DFT results

Crystal, Symmetry, Theory, Enthalpy of formation [eV/atom]
CIrV2, #160, r2SCAN, -0.60
Na2PbPd, #12, r2SCAN, -0.26
Cl5LiRbY, #15, r2SCAN+rVV10, -2.46
FePd2Pt, #123, r2SCAN, -0.21